Calculated properties

| Compound | Symmetry | System | Functional | Remark | Result |
|---|---|---|---|---|---|
| clean GaN(10-10) | - | band of the O-H stretch of OH bonded to Ga (one mode per cell) at the reacting site after the step H2O(g) → OH* + H* (at two bonded surface atoms (bare Ga and bare N)), 1.3 nm² cell | DFT-PBEsol | the product may have lower forms | mean length of the stretching bonds 0.978 Å |
| amorphous In-Ga-Zn-O (In:Ga:Zn = 3:1:1) | - | O atom (bonded to 4 In; 3.11 Å from the defect) at an O vacancy holding one H (charge +1; as H on metal; the missing O was bonded to 1 In and 3 Zn; nearest metals In at 2.0 Å, Zn at 2.1 Å, Zn at 2.2 Å, Zn at 2.7 Å and Zn at 3.2 Å) | HSE06 on r2SCAN geometries | such values missed their lab check; a learned potential made the glass; the sign means little, as η is near 1 | quadrupole coupling C_Q of ¹⁷O -2.60 MHz |
| clean Si0.25Ge0.75(001)-2×1 | - | band of the rock of SiH3 bonded to Si (2 modes per cell) at the reacting site after the step Si2H6(g) → Si2H5* + H* (at the two atoms of one dimer (bare Si and bare Si)), 2.5 nm² cell | r2SCAN+rVV10 | the product may have lower forms | share of the named motion in the band 50 % |
| the aqueous cleavage of the Ge-O bond of GeF3-OGe(OH)3 (a cluster model of GeO2) by HCl | - | 3 further explicit waters, etchant at 1 mol/L, its parts already together, associative path | PBE0-D3(BJ)/SMD//B3LYP-D4 | this method missed its lab check; in ωB97M-V/SMD it lies below a neighboring minimum, so is no barrier from that side | Gibbs energy of the third transition state relative to the separated reactants (H transfer, 25 °C) -29.6 kJ/mol |
| Y4C5 | Pbam | r2SCAN structure, axes c < a < b | DFT-PBEsol | - | mean Fermi velocity 4.42 ×10⁵ m/s |
| amorphous SiO2 with 4.1 OH per nm² | - | triethylaluminium adsorbed, 1.45 nm² cell | transition-state theory on HSE06-D3(BJ)//r2SCAN+rVV10 | not checked against measurements; one patch of a glass that a learned potential made; the slab has a lower form | Arrhenius activation energy of molecular desorption (250 °C) 1.15 eV; log10 of the rate constant of molecular desorption in s⁻¹ (150 °C) 6.1; log10 of the rate constant of molecular desorption in s⁻¹ (250 °C) 8.7; log10 of the rate constant of molecular desorption in s⁻¹ (350 °C) 10.5; log10 of the rate constant of molecular desorption in s⁻¹ (450 °C) 11.7 |
| vacancy on the O sublattice at the 180° ferroelectric domain wall on (010) in polar orthorhombic (Pca2₁) HfO₂ | - | with the tetragonal pattern kept and the polar layers in register, at -1% biaxial strain across the polar axis, charge +2, defect at (0.25, 0.75, 0.25) of the non-polar parent's cell, 3-fold O site, one defect per 53 Å² of wall | r2SCAN+rVV10 | not checked against measurements; the wall slides freely from some places; the wall is held partway through a step, so it depends on the defects' spacing; uncorrected for its images' field, which can attract the wall | binding energy to the wall (positive if they attract) 0.663 eV |
| short-circuited TiB₂/wz-AlN/TiB₂ heterostructure (Ti-terminated electrodes, all layers (0001)-oriented) | - | 8 cation planes thick, AlB2-type TiB2 strained to fit the film, abrupt single-domain model | r2SCAN+rVV10 | not checked against measurements | out-of-plane polarization in the film's middle as a share of the bulk's 104 % |
| gas-phase dissociation MoO2Cl2(OMe2) → MoO2Cl2 + Me2O | - | - | PBE0-D3(BJ)//ωB97X-D3(BJ) | not checked against measurements | bond dissociation energy at 0 K 0.41 eV |
| SiC | P6₃mc | Tl_Si at the (4,1) SF on (0001), 4H polytype, Zhdanov numbers counted towards the Si face, charge -1, relative to its hexagonal site in the bulk on the polar fault's lower-energy side | HSE06 on r2SCAN geometries (VASP) | not checked against measurements; uncertain by about 0.005 eV from the potential step across the fault | site energy (0.3 Å from the fault's middle towards the cation face, in cubic stacking) 0.013 eV; site energy (2.2 Å from the fault's middle towards the anion face, in cubic stacking) 0.087 eV; site energy (2.8 Å from the fault's middle towards the cation face, in hexagonal stacking) -0.075 eV |
| reaction Ir(CH2CHCHCH2)(Cp)* → Ir(cyclo[CCHCHCHCH])(CH2CHCHCH2)* + H* on Ir(111) | - | - | harmonic transition-state theory on RPBE//rev-vdW-DF2 | - | log10 of the backward rate constant in s⁻¹ (300 °C, per site at unit coverages) -6.2; log10 of the reaction probability per collision from the gas (300 °C) -12.1 |
| tetragonal (P42/nmc) phase of HfO₂ doped with In on 6.25% of cation sites, with 1.56% of the O sites vacant for charge compensation | - | stress-free, one quasi-random Hf30In2O63 cell | DFT (LDA) | not checked against measurements; the tetragonal cell is distorted, and is tetragonal only on average | calculated band gap (counting any defect levels) 3.58 eV |
| gas-phase reaction Mo2O4F4 → 2 MoO2F2 | - | - | RPBE//PBE0-D3(BJ) | not checked against measurements | dissociation enthalpy at 298 K -2.6 kJ/mol |
| F at the 70° (10 6̄ 4̄ 1)/(8 6̄ 2̄ 9̄) asymmetric GB in hcp Ru | - | lowest arrangement found, 3.97 solute atoms per nm² | RPBE | not checked against measurements; the solute changed the boundary's structure; a lower structure may exist | segregation energy from its most stable site in bulk Ru (negative if bound) (mean per solute atom) -3.30 eV |
| GaN (wurtzite), Nd content 25% of cation sites | - | stress-free, one quasi-random Ga36Nd12N48 cell | r2SCAN+rVV10 | this method missed its lab check | optical permittivity perpendicular to c 6.38; optical permittivity along c 6.39 |
| SiGe:Sn (F-43m, N_Sn = 2.2×10²⁰ cm⁻³, 0.926% of Ge sites) | - | ordered alloy, periodic array of neutral dopants, at the undoped r2SCAN lattice, no spin-orbit coupling | LAK on r2SCAN geometries | not checked against measurements | energy of the conduction valley at L relative to the band edge (undoped host) 0.451 eV; change on doping in the energy of the conduction valley at L relative to the band edge -0.002 eV |
| P42/nmc-phase HfO₂ whose cation sites are 3.12% Nb and whose anion sites are 1.56% N | - | stress-free, one quasi-random Hf31NbO63N cell | DFT-r2SCAN | not checked against measurements; the tetragonal cell is distorted, and is tetragonal only on average | mean optical permittivity 4.77 |
| Si(100)-(2×1), with one H on each dimer atom | - | band of the skeletal bend at N bonded to two C and Si (mixed with the motion of the slab's own bonds; one mode per cell) at the reacting site after the step Si-H* + Hf(NEtMe)4 → Si-NEtMe* + HfH(NEtMe)3, 1.2 nm² cell | r2SCAN+rVV10 | not checked against measurements; this method's intensities are noisy on Si and Ge, and weak ones by twofold or more; the product may have lower forms; less sure, as it couples to atoms that were held | infrared intensity (per cell, field normal to the surface) 0.5 km/mol |
| gas-phase dissociation TaCl3(OtBu)⁻ → TaCl2(OtBu) + Cl⁻ | - | - | ωB97M-V//ωB97X-D3(BJ) | not checked against measurements; spin-contaminated | dissociation energy at 0 K 2.22 eV |
| interstitial O in amorphous Ga-Zn-O with an Ga/Zn atomic ratio of 2/1 | - | at a site where it rests at charge 0 as a peroxide ion, with O bonded to Ga at 1.94 Å, Ga at 1.96 Å, and O bonded to Ga at 1.89 Å, Zn at 2.33 Å, Fermi level at the conduction band minimum, against ½O2 | HSE06 (relaxed in HSE06) | a learned potential made the glass; not checked against measurements, and a related check on crystals missed; one site in one model | formation energy (charge 0) 1.00 eV; formation energy (charge -1) -0.73 eV; formation energy (charge -2) -2.43 eV |
| reaction AlCpCl2* → AlCl2* + (Cp)* on Al-terminated θ-CuAl2(001) | - | - | r2SCAN+rVV10//rev-vdW-DF2 | the same calculation in rev-vdW-DF2 missed its lab check | activation barrier from the adsorbed reactant 0.33 eV; energy of the transition state relative to the gas-phase reactant -1.27 eV |
| the reactant complex of the gas-phase reaction Ru(chd)(CO)2 + Si(NH2)4 → RuH(NHSi(NH2)3)(chd)(CO)2 | - | singlet; second reactant: a molecular model of an amino group; surface modeled: silicon nitride; chd: 1,3-cyclohexadiene | PBE0-D3(BJ)//ωB97X-D3(BJ) | not checked against measurements | enthalpy at 298 K relative to the separated reactants -106.6 kJ/mol |
| gas-phase reaction W(NMe2)6 → W(NMe2)5 + NMe2 | - | - | a collision-limit estimate on r2SCAN-D4//PBE0-D3(BJ) | not checked against measurements | log10 of an upper bound on the high-pressure rate constant in s⁻¹ (200 °C) -4.6; log10 of an upper bound on the high-pressure rate constant in s⁻¹ (300 °C) 0.0; log10 of an upper bound on the high-pressure rate constant in s⁻¹ (400 °C) 3.1 |
| amorphous-phase La₂Si₂O₇ | - | reaction La-O + H2O → La-OH + H-O of one molecule with one La-O bond, at one 2.51 Å bond picked as typical, with the attacked La bonded to 7 O, and the leaving O to 1 Si and 2 La at angles of 97° and 136° to the bond | r2SCAN+rVV10 | barely checked against measurements; a learned potential made the glass; other bonds change too; probably about 0.2 eV too low, to judge by coupled cluster on molecules; the search is unsure in glasses with a metal | transition-state energy (relative to the free gas and the empty glass) 0.22 eV; activation barrier (from the molecule's lowest state beside the bond) 0.54 eV |
| the gas-phase ion-pair formation e⁻ + AlH(SMe) → AlH⁺ + SMe⁻ + e⁻ | - | - | B2GP-PLYP-D3(BJ)//ωB97X-D3(BJ) | not checked against measurements | thermochemical threshold energy at 0 K 8.80 eV |
| clean W(110) surface | - | reaction [CHO2]* + HfCl4 → Cl* + [CHO2]HfCl3* at a full inhibitor layer of HCOOH (bound by HCOOH → CHO2* + ½ H2; 7.4 per nm²), 1.48 nm² cell, gas at 10 Pa | transition-state theory on rev-vdW-DF2//r2SCAN+rVV10 | not checked against measurements; from a constrained structure, not a true saddle; with estimated vibrations | log10 of the rate constant of the reaction from the adsorbed state in s⁻¹ (250 °C) -8.5 |
| gas-phase reaction La(iBu)3 → La(iBu)2 + iBu | - | - | ωB97M(2)//PBE0-D3(BJ) | not checked against measurements | bond dissociation enthalpy at 298 K 278.4 kJ/mol |
| B2 RuAl | - | - | DFT-PBEsol | not checked against measurements | electron-phonon coupling constant λ 0.360; transport electron-phonon coupling constant λ_tr 0.382; logarithmic average phonon energy ω_log 19.0 meV |
| Cu at the Al/TiN coincidence phase boundary with (111) planes facing each other and Ti-terminated TiN | - | substituting on the most open Al site, one solute atom per 0.90 nm², matched at 13:12 surface cells, rotated by 16.1°, TiN strained by -1.7% and -1.7% | DFT-r2SCAN | not checked against measurements; an idealized interface, with no sites tried inside the TiN | segregation energy from a substitutional site in bulk Al (negative if bound) 0.52 eV |
| tetragonal (P42/nmc) phase of ZrO₂ doped with Ba on 3.12% of cation sites, with 1.56% of the O sites vacant for charge compensation | - | clamped to the polar phase's (001) plane at -1% biaxial strain, in its own lowest orientation, one quasi-random Zr31BaO63 cell | r2SCAN+rVV10 | not checked against measurements | calculated band gap (counting any defect levels) 4.45 eV |
| gaseous AsMe | - | name: methylarsenic | ωB97M-V without VV10//ωB97X-D3(BJ) | - | dipole moment 0.99 D |
| gas-phase ion-pair formation e⁻ + SbEtCl2 → SbEtCl⁺ + Cl⁻ + e⁻ | - | - | ωB97M-V//ωB97X-D3(BJ) | not checked against measurements | thermochemical threshold energy at 0 K 7.68 eV |